* tetragonal Rh2YCa [P4/mmm, #123], (110) surface plane, d_slab = 7.1 Å: r²SCAN+D3(BJ)-ATM surface energy σ 1.52 J/m²
* monoclinic Hg2CdS3 [Cc, #9], (010) surface plane, d_slab = 6.2 Å: PET-MAD-S 1.6+D3(BJ) (machine-learned potential) surface energy σ 0.50 J/m²
* tetragonal ZnLaSi [I-4m2, #119], (100) surface plane, d_slab = 6.3 Å: r²SCAN+SOC E_vac − EF 3.34 eV
* hexagonal Zr3CN2 [P-6m2, #187], O atom occupying a N lattice site (site 1 of 2), substituted fraction x = 1/12: r2SCAN meta-GGA cell length a 3.222 Å, lattice parameter c 16.58 Å, average of the 6 shortest interatomic distances from the doping site 2.353 Å, relative variation of the volume per atom 0.063 %
* hexagonal ScLuO3 [P6_3/mmc, #194], (11-20) surface plane, d_slab = 3.5 Å: HSE06 hybrid DFT calculated Eg (direct) 4.700 eV
* TaW3S6Se2 [Pmm2], Br substituting for Se, 1 in 4: r²SCAN+D3(BJ) density of states within about 0.4 eV of the Fermi energy 0.154 states/eV per atom
* cubic MoKCs2Br6 [Fm-3m, #225]: DD-r²SCANH net magnetic moment μ 0.30 Bohr magnetons per atom
* rhombohedral SnSc2N [R-3m, #166], (11-20) surface plane, d_slab = 6.5 Å: HSE06 hybrid DFT (remark: doubtful: it includes the strain energy of another functional's geometry) surface energy σ 1.51 J/m²
* cubic Ga2V3N [P4_132, #213], O atom occupying a N lattice site, substituted fraction x = 1/4: AM05 density of states within about 0.4 eV of the Fermi energy 0.709 states/eV per atom
* tetragonal AlCu6Ge [P4/mmm, #123]: PET-OMAD-S (machine-learned potential) volume 12.1 Å^3/atom
* Nb3Se2 [I4/mmm], sheet, 3 layers: r²SCAN+D3(BJ) density of states within about 0.2 eV of the Fermi energy 0.363 states/eV per atom
* monoclinic Al3Ga2BAs6 [Pm, #6], neutral Ga-site vacancy (site 1 of 2), simulation box of 24 atoms: mBJ calculated HOMO-LUMO energy gap ΔEHL 0.000 eV
* U2RuC2 [I4/mmm], O substituting for C, 1 in 10: BEEF-vdW density of states within about 0.4 eV of the Fermi energy 1.346 states/eV per atom, spin polarization around the Fermi energy 56.42 %, M_tot per cell 9.493 μB, largest local magnetic moment (spin contribution) 1.255 μB
* WCu4 [Pm], neutral Cu vacancy (next to 8 Cu and 2 W), 30-atom cell: HSE06 hybrid DFT density of states within about 0.4 eV of the Fermi energy 0.393 states/eV per atom
* triclinic Nb2Ta2As3P5 [P1, #1]: r2SCAN meta-GGA volume 16.8 Å^3/atom
* LaRh2Zn5 [Immm]: DFT (PBEsol) (remark: without LO-TO splitting) highest-frequency Γ mode without LO–TO splitting 260 cm-1
* monoclinic Bi2FeF8 [C2/m, #12]: HSE06 hybrid DFT closest atom–atom distance 2.004 Å
* tetragonal AlRh2Mg2 [P4/mbm, #127]: r2SCAN meta-GGA density of states within about 0.2 eV of the Fermi energy 0.247 states/eV per atom
* orthorhombic Ni6Pt4CoFe [Immm, #71]: PET-OMat-S (machine-learned potential) polycrystalline shear modulus in the Voigt-Reuss-Hill approximation 88.66 GPa, isotropic Young's modulus in the Voigt–Reuss–Hill (VRH) scheme 227.6 GPa, highest Γ-point phonon frequency of the simulation cell 247.1 cm-1, ΔH_mix relative to FePt5Ni6 (Immm) and FeCo5Ni6 (Immm) -14.89 meV/atom, Hill-averaged Poisson ratio 0.283, isotropic aggregate VP 4.635 km/s
* ScNb2O6 [P21/c], (010) surface, 4.8 Å film: r2SCAN meta-GGA mean nearest-neighbour distance 1.886 Å, slab thickness d between the centres of the outermost atoms 4.535 Å, closest atom–atom distance 1.819 Å
* monoclinic Sc5AsSe5 [C2/m, #12], (100) surface plane, d_slab = 17.1 Å: r²SCAN+D3(BJ)-ATM+SOC E_vac − EF 3.65 eV
* tetragonal Sn2Al2Ba [P4/nmm, #129], (100) surface plane, d_slab = 10.1 Å: r2SCAN meta-GGA E_vac − EF 3.67 eV
* tetragonal GaCd2CuTe4 [I-42m, #121]: HSE06 hybrid DFT calculated largest Eg near the Fermi energy 1.297 eV, calculated HOMO-LUMO energy gap ΔEHL 1.297 eV
* monoclinic Al5Cu4Ru [Cm, #8], neutral Cu-on-Al antisite defect (next to 5 Cu and 1 Ru), 30 atoms per supercell, pure elements as reference: HSE06 hybrid DFT (remark: doubtful: it includes the strain energy of another functional's geometry) defect formation enthalpy ΔHf 0.85 eV